First-principles data

Cd$_4$SSe$_2$Te [Cm, No. 8] / GW (G0W0@HSE06) / calculated E$_{gap}$ 1.6 eV